We ran transition-state theory on optB88-vdW//r²SCAN+rVV10 on the reaction N-H* + HfI4 → N-HfI3* + HI at a full inhibitor layer of acetylacetone (enol) (bound by Hacac + NH2* → C5H7O2* + NH3; 3.4 per nm²) on a-Si<sub>3</sub>N<sub>4</sub> with 4.3 NH<sub>2</sub>/nm² and 4.3 NH/nm² (in-plane cell area 1.16 nm², pressure of the gas 10 Pa) (remark: not checked against measurements; from a constrained structure, not a true saddle; its edge-sharing tetrahedra may be unusually reactive; one patch of a glass that a learned potential made; other bonds change too; the slab has a lower form; with estimated vibrations) and found that its log10(k/s⁻¹) from the adsorbed state at 250 °C is -41.4.

When the reaction O-[C3H9Si]* + MoO2Cl2 → O-MoO2Cl* + [C3H9Si]Cl at a full inhibitor layer of hexamethyldisilazane (bound by SiMe3(NHSiMe3) + H* → SiC3H9* + SiC3H11N; 2.8 per nm²), less one molecule per cell, on amorphous SiO2 with 4.1 OH per nm² (1.45 nm² cell, gas at 10 Pa) is calculated with transition-state theory on optB88-vdW//r²SCAN+rVV10 (remark: not checked against measurements; one patch of a glass that a learned potential made; the slab has a lower form; with estimated vibrations), the log10(k/s⁻¹) from the adsorbed state at 400 °C is 1.2.